Relaxed structures from a DFT study of CHOH adsorbed on Ru(0001) precovered with 5.9 O per nm²

They can include metastable forms and reference structures, such as a clean host or a free molecule. Learned potentials proposed many of the starting structures, and made any amorphous part.

A slab (CH2O7Ru64), relaxed in rev-vdW-DF2 with the first 32 atoms held:
74
Lattice="10.8425 0 0 -5.4212 9.3898 0 0 0 22.5" pbc="T T F"
Ru 0 1.565 6
Ru 2.711 1.565 6
Ru 5.421 1.565 6
Ru 8.132 1.565 6
Ru -1.355 3.912 6
Ru 1.355 3.912 6
Ru 4.066 3.912 6
Ru 6.777 3.912 6
Ru -2.711 6.26 6
Ru 0 6.26 6
Ru 2.711 6.26 6
Ru 5.421 6.26 6
Ru -4.066 8.607 6
Ru -1.355 8.607 6
Ru 1.355 8.607 6
Ru 4.066 8.607 6
Ru 1.355 0.783 8.138
Ru 4.066 0.783 8.138
Ru 6.777 0.783 8.138
Ru 9.487 0.783 8.138
Ru 0 3.13 8.138
Ru 2.711 3.13 8.138
Ru 5.421 3.13 8.138
Ru 8.132 3.13 8.138
Ru -1.355 5.477 8.138
Ru 1.355 5.477 8.138
Ru 4.066 5.477 8.138
Ru 6.777 5.477 8.138
Ru -2.711 7.825 8.138
Ru 0 7.825 8.138
Ru 2.711 7.825 8.138
Ru 5.421 7.825 8.138
Ru -2.694 6.249 10.234
Ru 2.704 6.253 10.236
Ru 2.713 1.539 10.287
Ru 8.139 1.538 10.258
Ru 0 1.557 10.252
Ru 5.433 1.553 10.26
Ru -1.346 3.936 10.302
Ru 1.346 3.938 10.283
Ru 4.073 3.931 10.268
Ru 6.76 3.927 10.281
Ru 0.003 6.24 10.259
Ru 5.424 6.224 10.286
Ru -4.054 8.621 10.282
Ru -1.366 8.626 10.289
Ru 1.365 8.63 10.304
Ru 4.054 8.628 10.291
Ru 2.702 3.157 12.299
Ru 5.388 3.171 12.349
Ru 5.415 7.841 12.316
Ru 1.447 0.75 12.386
Ru 3.984 0.737 12.392
Ru 6.798 0.734 12.447
Ru 9.451 0.746 12.442
Ru 0.028 3.186 12.366
Ru 8.137 3.174 12.366
Ru 1.341 5.441 12.444
Ru -2.726 7.913 12.377
Ru 0.005 7.877 12.366
Ru 2.729 7.872 12.367
Ru -1.357 5.434 12.452
Ru 4.127 5.438 12.478
Ru 6.737 5.419 12.454
O 0.097 1.584 13.562
O 5.324 1.589 13.577
O 2.725 6.326 13.607
O -2.741 6.355 13.616
O -0.005 6.353 13.63
O 8.13 1.673 13.653
C 5.434 5.717 14.018
O 5.43 7.105 14.434
H 5.467 5.063 14.904
H 6.271 7.298 14.906

A slab (CH2O7Ru64), relaxed in rev-vdW-DF2 with the first 32 atoms held:
74
Lattice="10.8425 0 0 -5.4212 9.3898 0 0 0 22.5" pbc="T T F"
Ru 0 1.565 6
Ru 2.711 1.565 6
Ru 5.421 1.565 6
Ru 8.132 1.565 6
Ru -1.355 3.912 6
Ru 1.355 3.912 6
Ru 4.066 3.912 6
Ru 6.777 3.912 6
Ru -2.711 6.26 6
Ru 0 6.26 6
Ru 2.711 6.26 6
Ru 5.421 6.26 6
Ru -4.066 8.607 6
Ru -1.355 8.607 6
Ru 1.355 8.607 6
Ru 4.066 8.607 6
Ru 1.355 0.783 8.138
Ru 4.066 0.783 8.138
Ru 6.777 0.783 8.138
Ru 9.487 0.783 8.138
Ru 0 3.13 8.138
Ru 2.711 3.13 8.138
Ru 5.421 3.13 8.138
Ru 8.132 3.13 8.138
Ru -1.355 5.477 8.138
Ru 1.355 5.477 8.138
Ru 4.066 5.477 8.138
Ru 6.777 5.477 8.138
Ru -2.711 7.825 8.138
Ru 0 7.825 8.138
Ru 2.711 7.825 8.138
Ru 5.421 7.825 8.138
Ru -2.692 6.253 10.227
Ru 2.703 6.251 10.232
Ru 0.004 1.549 10.257
Ru 5.424 1.541 10.293
Ru 2.709 1.552 10.254
Ru 8.145 1.551 10.253
Ru -1.37 3.937 10.305
Ru 1.365 3.935 10.303
Ru 4.058 3.929 10.274
Ru 6.78 3.925 10.269
Ru 0.004 6.232 10.262
Ru 5.424 6.231 10.286
Ru -4.06 8.629 10.291
Ru -1.359 8.624 10.287
Ru 1.36 8.619 10.29
Ru 4.055 8.629 10.293
Ru 5.42 3.161 12.296
Ru 5.421 7.847 12.328
Ru 1.363 0.745 12.432
Ru 4.149 0.732 12.399
Ru 6.701 0.736 12.396
Ru 9.489 0.74 12.433
Ru -0.003 3.183 12.373
Ru 2.733 3.173 12.367
Ru 8.104 3.173 12.365
Ru 1.368 5.429 12.448
Ru -2.733 7.855 12.351
Ru -0.001 7.917 12.387
Ru 2.732 7.864 12.361
Ru -1.371 5.431 12.456
Ru 4.109 5.44 12.475
Ru 6.751 5.43 12.452
O 0.007 1.644 13.624
O 2.819 1.595 13.583
O 8.039 1.592 13.579
O -2.736 6.343 13.644
O 0.002 6.347 13.605
O 2.725 6.334 13.623
C 5.433 5.706 14.006
O 5.43 7.093 14.436
H 5.459 5.05 14.889
H 6.273 7.281 14.906

A slab (CH2O7Ru64), relaxed in rev-vdW-DF2 with the first 32 atoms held:
74
Lattice="10.8425 0 0 -5.4212 9.3898 0 0 0 22.5" pbc="T T F"
Ru 0 1.565 6
Ru 2.711 1.565 6
Ru 5.421 1.565 6
Ru 8.132 1.565 6
Ru -1.355 3.912 6
Ru 1.355 3.912 6
Ru 4.066 3.912 6
Ru 6.777 3.912 6
Ru -2.711 6.26 6
Ru 0 6.26 6
Ru 2.711 6.26 6
Ru 5.421 6.26 6
Ru -4.066 8.607 6
Ru -1.355 8.607 6
Ru 1.355 8.607 6
Ru 4.066 8.607 6
Ru 1.355 0.783 8.138
Ru 4.066 0.783 8.138
Ru 6.777 0.783 8.138
Ru 9.487 0.783 8.138
Ru 0 3.13 8.138
Ru 2.711 3.13 8.138
Ru 5.421 3.13 8.138
Ru 8.132 3.13 8.138
Ru -1.355 5.477 8.138
Ru 1.355 5.477 8.138
Ru 4.066 5.477 8.138
Ru 6.777 5.477 8.138
Ru -2.711 7.825 8.138
Ru 0 7.825 8.138
Ru 2.711 7.825 8.138
Ru 5.421 7.825 8.138
Ru 8.136 1.562 10.25
Ru 0.002 6.249 10.248
Ru 0.008 1.543 10.263
Ru 5.427 1.546 10.254
Ru 2.721 1.554 10.25
Ru -1.362 3.94 10.267
Ru 1.365 3.926 10.275
Ru 4.051 3.925 10.295
Ru 6.785 3.935 10.297
Ru -2.703 6.243 10.264
Ru 2.717 6.241 10.287
Ru 5.435 6.249 10.252
Ru -4.078 8.621 10.297
Ru -1.343 8.629 10.303
Ru 1.347 8.634 10.286
Ru 4.077 8.62 10.275
Ru 8.155 3.174 12.346
Ru 2.703 7.852 12.298
Ru 1.278 0.736 12.392
Ru 4.095 0.732 12.444
Ru 9.569 0.744 12.37
Ru -0.007 3.148 12.413
Ru 2.69 3.219 12.384
Ru 5.433 3.176 12.365
Ru 3.987 5.43 12.389
Ru 6.798 5.423 12.446
Ru -1.392 5.454 12.441
Ru 1.446 5.452 12.379
Ru -2.706 7.869 12.372
Ru 0.032 7.88 12.366
Ru 5.387 7.917 12.384
Ru 6.754 0.743 12.454
O 2.634 1.59 13.556
O 8.24 1.588 13.614
O 5.423 1.668 13.648
O 0.098 6.295 13.564
O 5.327 6.298 13.556
O -2.724 6.372 13.657
C -0.036 3.217 14.385
H 9.229 2.224 14.805
H 0.763 3.761 14.923
O -0.864 2.721 15.261

A slab (CH2O7Ru64), relaxed in rev-vdW-DF2 with the first 32 atoms held:
74
Lattice="10.8425 0 0 -5.4212 9.3898 0 0 0 22.5" pbc="T T F"
Ru 0 1.565 6
Ru 2.711 1.565 6
Ru 5.421 1.565 6
Ru 8.132 1.565 6
Ru -1.355 3.912 6
Ru 1.355 3.912 6
Ru 4.066 3.912 6
Ru 6.777 3.912 6
Ru -2.711 6.26 6
Ru 0 6.26 6
Ru 2.711 6.26 6
Ru 5.421 6.26 6
Ru -4.066 8.607 6
Ru -1.355 8.607 6
Ru 1.355 8.607 6
Ru 4.066 8.607 6
Ru 1.355 0.783 8.138
Ru 4.066 0.783 8.138
Ru 6.777 0.783 8.138
Ru 9.487 0.783 8.138
Ru 0 3.13 8.138
Ru 2.711 3.13 8.138
Ru 5.421 3.13 8.138
Ru 8.132 3.13 8.138
Ru -1.355 5.477 8.138
Ru 1.355 5.477 8.138
Ru 4.066 5.477 8.138
Ru 6.777 5.477 8.138
Ru -2.711 7.825 8.138
Ru 0 7.825 8.138
Ru 2.711 7.825 8.138
Ru 5.421 7.825 8.138
Ru 2.712 6.246 10.247
Ru 8.135 1.544 10.258
Ru 0 1.56 10.253
Ru 2.714 1.551 10.281
Ru 5.431 1.554 10.251
Ru -1.341 3.925 10.31
Ru 1.342 3.929 10.269
Ru 4.084 3.925 10.258
Ru 6.759 3.919 10.299
Ru -2.699 6.244 10.252
Ru 0 6.243 10.253
Ru 5.43 6.242 10.281
Ru -4.054 8.62 10.279
Ru -1.37 8.615 10.293
Ru 1.366 8.624 10.301
Ru 4.055 8.628 10.284
Ru 5.409 7.846 12.296
Ru 1.438 0.74 12.383
Ru 3.989 0.729 12.383
Ru 6.799 0.724 12.443
Ru 9.451 0.736 12.441
Ru 0.029 3.171 12.376
Ru 2.703 3.155 12.421
Ru 5.392 3.217 12.391
Ru 8.136 3.176 12.372
Ru -1.334 5.426 12.442
Ru 6.693 5.43 12.387
Ru 1.309 5.457 12.411
Ru 4.155 5.451 12.366
Ru -2.744 7.913 12.385
Ru 0.005 7.867 12.368
Ru 2.739 7.864 12.366
O 0.081 1.564 13.566
O 5.34 1.585 13.556
O 8.126 1.666 13.647
O -2.809 6.289 13.557
O 2.803 6.258 13.605
O -0.005 6.36 13.651
C 2.705 3.187 14.391
H 2.708 5.059 14.797
H 2.708 2.228 14.94
O 2.699 4.163 15.256

A slab (CH2O7Ru64), relaxed in rev-vdW-DF2 with the first 32 atoms held:
74
Lattice="10.8425 0 0 -5.4212 9.3898 0 0 0 22.5" pbc="T T F"
Ru 0 1.565 6
Ru 2.711 1.565 6
Ru 5.421 1.565 6
Ru 8.132 1.565 6
Ru -1.355 3.912 6
Ru 1.355 3.912 6
Ru 4.066 3.912 6
Ru 6.777 3.912 6
Ru -2.711 6.26 6
Ru 0 6.26 6
Ru 2.711 6.26 6
Ru 5.421 6.26 6
Ru -4.066 8.607 6
Ru -1.355 8.607 6
Ru 1.355 8.607 6
Ru 4.066 8.607 6
Ru 1.355 0.783 8.138
Ru 4.066 0.783 8.138
Ru 6.777 0.783 8.138
Ru 9.487 0.783 8.138
Ru 0 3.13 8.138
Ru 2.711 3.13 8.138
Ru 5.421 3.13 8.138
Ru 8.132 3.13 8.138
Ru -1.355 5.477 8.138
Ru 1.355 5.477 8.138
Ru 4.066 5.477 8.138
Ru 6.777 5.477 8.138
Ru -2.711 7.825 8.138
Ru 0 7.825 8.138
Ru 2.711 7.825 8.138
Ru 5.421 7.825 8.138
Ru 1.377 3.909 10.226
Ru 6.762 3.909 10.228
Ru -4.054 8.595 10.249
Ru 0.02 1.589 10.263
Ru 2.7 1.59 10.307
Ru 5.43 1.589 10.306
Ru 8.112 1.59 10.264
Ru -1.35 3.889 10.291
Ru 4.07 3.884 10.265
Ru -2.724 6.275 10.279
Ru 0.011 6.274 10.279
Ru 2.702 6.275 10.296
Ru 5.429 6.27 10.296
Ru -1.352 8.591 10.257
Ru 1.356 8.594 10.251
Ru 4.067 8.579 10.296
Ru 9.488 0.815 12.313
Ru -1.358 5.523 12.299
Ru 1.348 0.799 12.36
Ru 4.064 0.836 12.374
Ru 6.783 0.799 12.36
Ru -0.059 3.084 12.441
Ru 8.196 3.085 12.44
Ru 1.309 5.491 12.368
Ru 6.821 5.495 12.369
Ru 4.066 5.559 12.393
Ru -2.708 7.764 12.441
Ru 0.001 7.767 12.437
Ru 2.79 7.766 12.402
Ru 5.35 7.77 12.396
Ru 2.7 3.072 12.462
Ru 5.438 3.073 12.46
O 1.304 3.963 13.63
O 4.07 4.003 13.612
O 6.835 3.966 13.63
O -4.152 8.621 13.586
O 1.449 8.618 13.583
O -1.35 8.687 13.621
C -1.355 2.41 13.935
H 9.495 1.23 14.13
O -1.359 2.841 15.222
H -1.375 3.819 15.234
